Task: estimate the r2SCAN+D3(BJ) result for spinel magnesium indium selenide.
Answer: mean electronic relative permittivity 6.837, long-wavelength refractive index (mean over directions) 2.615 and birefringence (extraordinary less ordinary index) 0.000

Q: What does r2SCAN meta-GGA give for LaRuIrGa2 (I-4m2)?
A: The volume is 18.8 Å³/atom.

Q: What does DFT-LDA give for Ti2IrSi2 (P4/mbm)?
A: The density of states within about 0.2 eV of the Fermi level is 0.538 states/eV per atom.

Q: What does GGA-PBEsol give for ScRhPt2 (P4/mmm) (-2% uniaxial strain parallel to [100])?
A: The computed band gap is 0.00 eV.

Q: What does optB88-vdW give for RbKNa2SeS (Imm2) (remark: doubtful)?
A: The hole mass (harmonic mean over directions) is 1.349 m_e.

Task: estimate the r2SCAN meta-GGA result for CaH4O2Br2 (C2/m).
Answer: lowest optical phonon at the zone centre (negative if imaginary) 29.52 cm⁻¹

Task: estimate the GGA-PBEsol result for Ga2Al3N5 (R3m) (at p = 6 GPa).
Answer: volume 10.5 Å³/atom

Task: estimate the r2SCAN+D4+SOC result for HgZnTe2 (I-42d) (at 4.5 GPa).
Answer: volume 28.8 Å³/atom

Task: estimate the SCAN+rVV10 result for Na2CdSnS4 (I-4).
Answer: formation energy -0.95 eV/atom

Q: What does mBEEF give for Rb2YScS4 (P2/m)?
A: The formation energy is -2.04 eV/atom.

Q: What does DFT-LDA give for rock-salt MgSe (Fm-3m) (-1.5% uniaxial strain along [111])?
A: The energy relative to the unstrained cell is 1.681 meV/atom and the uniaxial stress, positive in tension is -1.687 GPa.

Task: estimate the WC result for SnZrCl6 (R-3) (remark: doubtful).
Answer: hole mass (harmonic mean over directions) 1.428 m_e

Task: estimate the GGA-PBEsol result for CrB-type HfAl.
Answer: electron-phonon coupling constant λ 0.446 and electrons' mean free path at 300 K 4.984 nm

Q: What does HISS give for BaTiN2 (P4/nmm)?
A: The computed smallest direct gap is 2.677 eV and the hole mass (harmonic mean over directions) is 0.835 m_e.

Task: estimate the DFT-LDA result for Ba3SnN (Pm-3m).
Answer: density of states within about 0.2 eV of the Fermi level 1.394 states/eV per atom

Q: What does SCAN+rVV10 give for LaYAgCu (P4mm)?
A: The volume is 23.5 Å³/atom.